Calculated properties

Formula	Case	Theory	Remark	Result
breaking of the Zr-O bond in a cluster model of ZrO₂, Zr(OH)₃-OZr(OH)₃, on reaction with HF₂⁻ in the aqueous phase	plus 2 explicit H2O, etchant conc. 1 M, route beginning with attachment of the incoming group to the metal	ωB97M-V/SMD//B3LYP-D4	this method missed its lab check; includes the metal's uptake of water; the metal may hold too few waters; forms with a further bridge, which can be much lower, were left out	Gibbs free energy of association of the separated reactants into the reactant complex at 25 °C -30.4 kJ mol⁻¹; Gibbs free energy change at 25 °C from the separated reactants to transition state 1 (Zr-F bond-forming step) -19.9 kJ mol⁻¹; ΔG for forming the first intermediate, with the bond unbroken and a new non-water ligand on the metal, from the separate reactants at 25 °C -84.9 kJ mol⁻¹; ΔG_TS2 relative to the free reactants (Zr-F bond forming, T = 25 °C) -72.2 kJ mol⁻¹; free energy of intermediate 2, with the bond unbroken and a new non-aqua ligand on the metal centre, relative to the isolated reactants at 25 °C -140.4 kJ mol⁻¹; free energy of the H-transfer transition state TS3 relative to the isolated reactants at 25 °C -82.0 kJ mol⁻¹
the aqueous cleavage of the Ge-Si bond of Ge(SiH3)3-SiH3 (a cluster model of SiGe) by NH2O⁻	3 further explicit waters, etchant at 1 mol/L, direct path with no adduct	r²SCAN-D4/SMD//B3LYP-D4	this method missed its lab check	Gibbs free energy of association of the separated reactants into the reactant complex at 25 °C 28.1 kJ mol⁻¹; Gibbs free energy of the intermediate (bond cleaved, new group on the central atom) relative to the separated reactants at 25 °C 129.3 kJ mol⁻¹; Gibbs free energy ΔG at 25 °C of the second transition state, in which the Ge–O bond forms and hydrogen is transferred, referenced to infinitely separated reactants 133.9 kJ mol⁻¹; Gibbs energy ΔG of the post-reactive complex relative to the reactants at infinite separation (25 °C) 60.1 kJ mol⁻¹